DFT results

With PET-OMat-S (machine-learned potential), we obtain for V4Au (Fmmm, no. 69) a formation energy from the elements of 0.00 eV atom⁻¹. With N12, we obtain for AuRhO2 (P63/mmc) a m_e* of 0.55 m0.